Calculated properties

- dissociation of adsorbed MoO2(NH)Cl into adsorbed MoO2NCl and H on Mo/N-terminated β-Mo2N(001): r2SCAN+rVV10//rev-vdW-DF2 (remark: this method puts whole depositions too far uphill; the program warned about an electronic state) reaction energy relative to isolated adsorbed species, without coadsorbate interactions 0.34 eV
- amorphous Ta2O5 with 4.7 OH per nm², reaction OH* + BuPO3H2 → O2P(OH)Bu* + H2O (BuPO3H2 = butylphosphonic acid), 1.27 nm² cell: r2SCAN+rVV10 (remark: not checked against measurements; one patch of a glass that a learned potential made; the slab has a lower form) energy of the adsorbed products relative to the separated reactants -2.24 eV, reaction energy including product desorption, relative to the separated reactants -0.89 eV, byproduct desorption energy, E_des 1.35 eV
- bare siloxane-terminated α-quartz SiO2(0001), reaction BCl3 → BCl2* + Cl* (dissociative adsorption), 1.44 nm² cell: HSE06-D3(BJ)//r2SCAN+rVV10 with a CCSD(T) cluster correction (remark: not checked against measurements; may be largely strain) E_rxn of the product vs. separated reactants 2.71 eV
- reaction RhCp(CO)* → Rh(CO)* + (Cp)* on Rh(211): optB88-vdW//rev-vdW-DF2 (remark: this method puts whole depositions too far uphill) reaction energy relative to isolated adsorbed species, without coadsorbate interactions 0.03 eV
- AlH2(N(CH3)3)* → AlH(N(CH3)3)* + H* on W(110): r2SCAN+rVV10//rev-vdW-DF2 (remark: this method puts whole depositions too far uphill) reaction energy relative to isolated adsorbed species, without coadsorbate interactions -0.25 eV
- chlorine loss from adsorbed SiCl2OH (SiCl2OH* → SiClOH* + Cl*) on the Mo/Si-terminated (110) slab of tetragonal MoSi2: rev-vdW-DF2 (remark: not checked against measurements) reaction energy relative to isolated adsorbed species, without coadsorbate interactions -0.05 eV
- reaction Al(N(CH3)2)2(Cp)* → Al(N(CH3)2)2* + (Cp)* on Al-terminated γ-TiAl(110): rev-vdW-DF2 (remark: this method puts whole depositions too far uphill) reaction energy relative to isolated adsorbed species, without coadsorbate interactions -0.27 eV
- Me-amd* + SiH2* formation from SiH2N(C(CH3)(NCH3))(CH3)* on a (111)-oriented Ir surface, Me-amd: N,N'-dimethylacetamidinate: optB88-vdW//rev-vdW-DF2 (remark: not checked against measurements) reaction energy relative to isolated adsorbed species, without coadsorbate interactions -0.23 eV
- SiF2N(CH3)2(a) → N(CH3)2(a) + SiF2(a) on the Si-terminated (111) surface of TiSi2 with the C54 structure: rev-vdW-DF2 (remark: not checked against measurements) reaction energy relative to isolated adsorbed species, without coadsorbate interactions 0.55 eV
- bond-breaking step RuOF* → RuO* + F* on boron-precovered ruthenium (0001), 23.6 B nm⁻², 1.02 nm² cell: optB88-vdW//rev-vdW-DF2 (remark: this method puts whole depositions too far uphill; a pose with a barely broken bond is lower; an adsorbed state may be short-lived; the surface itself rearranges; the layer rearranges into a lower form than its reference; the layer has a lower arrangement that the search missed; the search may have missed a lower arrangement of the layer) reaction energy relative to isolated adsorbed species, without coadsorbate interactions -0.97 eV
- CNH2* → NH2* + C* on Mo(321): r2SCAN+rVV10//rev-vdW-DF2 (remark: not checked against measurements) reaction energy relative to isolated adsorbed species, without coadsorbate interactions -1.22 eV
- clean Si(001)-2×1, reaction SiH3Cl(g) → SiH2Cl* + H* (dissociative adsorption) at neighbouring atoms of two dimers in one row (bare Ge and bare Ge), 2.36 nm² cell: rev-vdW-DF2//r2SCAN+rVV10 (remark: not checked against measurements; a state with two lone dangling bonds may have a lower, spin-polarized form) reaction energy with the separated reactants as the zero of energy, to the product -1.06 eV
- the reaction CCCC* → 2 C2* on Si-terminated MnP-type RhSi(011) (axes b < a < c): rev-vdW-DF2 (remark: not checked against measurements) reaction energy relative to isolated adsorbed species, without coadsorbate interactions 0.84 eV
- scission of surface-bound PF into adsorbed F and P on the Si-terminated (011) plane of IrSi (Miller indices referred to axes with b < a < c): optB88-vdW//rev-vdW-DF2 (remark: not checked against measurements) reaction energy relative to isolated adsorbed species, without coadsorbate interactions -0.77 eV
- Al(C2H5)2Cl(a) → Al(C2H5)Cl(a) + C2H5(a), CoAl(110), Al/Co termination: rev-vdW-DF2 (remark: this method puts whole depositions too far uphill) reaction energy relative to isolated adsorbed species, without coadsorbate interactions -0.52 eV
- amorphous HfO2 with 6.7 OH/nm², reaction O-H* + EtI → O-C2H5* + HI (EtI = iodoethane), 1.19 nm² cell: ωB97M-V//r2SCAN+rVV10 (remark: not checked against measurements; one patch of a glass that a learned potential made) energy of the adsorbed products relative to the separated reactants -0.11 eV, reaction energy including product desorption, relative to the separated reactants 0.28 eV, byproduct desorption energy, E_des 0.39 eV
- monolayer MoS2, with one top S in 16 missing, etch step Cl2(g) → Cl (held as an anion, near the surface but with no covalent bond to it) + Cl (on 3 Mo) (Cl2 breaking its Cl-Cl bond), 1.40 nm² cell: HSE06-D3(BJ)//r2SCAN+rVV10 (remark: not checked against measurements) product energy minus the sum of the isolated reactant energies -2.51 eV
- amorphous Al2O3 with 7.2 OH per nm², reaction HCOOH → O2CH* + H* (by O-H scission), 1.11 nm² cell: HSE06-D3(BJ)//r2SCAN+rVV10 (remark: not checked against measurements; one patch of a glass that a learned potential made; the slab has a lower form) reaction energy to the adsorbed products relative to the separated reactants (annealed surface) -1.42 eV
- amorphous silicon nitride with 20 at.% incorporated H (SiN:H, simulated as Si44N62H26), reaction Si-N + HF → Si-F + H-N of one molecule with one Si-N bond, at one 1.79 Å bond picked for a low transition state, with the attacked Si bonded to 1 H and 3 N, and the leaving N to 1 H and 2 Si at angles of 109° and 136° to the bond: rev-vdW-DF2 on r2SCAN+rVV10 geometries (remark: the same calculation in r2SCAN+rVV10 missed its lab check on reaction energies; the glass is a bond-switching model; the molecule falls apart with no barrier) reaction energy relative to the gas-phase molecule and the pristine glass (negative = exothermic) -1.43 eV
- otherwise clean Si(001)-2×1 in which one C atom sits in the nearest like top site that has no bond to the site, reaction BH2* → BH* + H* (decomposition of an adsorbed fragment; the group's H moves to a surface Si atom that is three or more bonds from its site, and its B atom bonds to a surface Si atom that is bonded to its site) at the two atoms of one dimer (Si-BH2 and Si-H), 2.36 nm² cell: r2SCAN+rVV10 (remark: not checked against measurements; the reference surface relaxed to a lower form; the surface rearranged as it relaxed) E_rxn 0.41 eV, best-site reaction energy to the product, among the sites sampled -0.85 eV
- organosilicate glass (SiCOH) with 25% of its bridges as Si-CH2-Si (Si32C16O48H32 model), reaction Si-O + H2 → Si-H + H-O of one molecule with one Si-O bond, at one 1.62 Å bond picked for a low product, with the attacked Si bonded to 4 O, and the leaving O to 2 Si at an angle of 162° to the bond: r2SCAN on r2SCAN+rVV10 geometries (remark: the same calculation in r2SCAN+rVV10 missed its lab check on reaction energies; the glass is a bond-switching model) reaction energy relative to the gas-phase molecule and the pristine glass (negative = exothermic) 0.90 eV
- amorphous Si3N4 film surface with NH2 and NH site densities of 4.3 and 4.3 nm⁻², respectively, reaction phenol → OPh* + H* (by O-H scission, opening one of the surface's Si-N bonds), 1.16 nm² cell: rev-vdW-DF2//r2SCAN+rVV10 (remark: not checked against measurements; its edge-sharing tetrahedra may be unusually reactive; one patch of a glass that a learned potential made; the slab has a lower form) energy of the adsorbed products relative to the separated reactants -1.31 eV
- the reaction iPr-amd* → CH3CH(CH3)NC(CH3)NC(CH3)CH3* + H* on Co/Si-terminated CoSi(100), iPr-amd: N,N'-diisopropylacetamidinate: optB88-vdW//rev-vdW-DF2 (remark: not checked against measurements) reaction energy relative to isolated adsorbed species, without coadsorbate interactions 0.37 eV
- Si(100) 2×1 with both atoms of every dimer bearing one H, etch step F2(g) → F (on a further Si and a further Si) + F (on a further Si), with the surface's Si-Si parted (the first reaction of F2 near the Si-Ge back bond of (*Ge)2(*SiH)SiH; Ge in place of two of the site's Si neighbours), 1.18 nm² cell: r2SCAN+rVV10 (remark: not checked against measurements) reaction energy with the separated reactants as the zero of energy -5.61 eV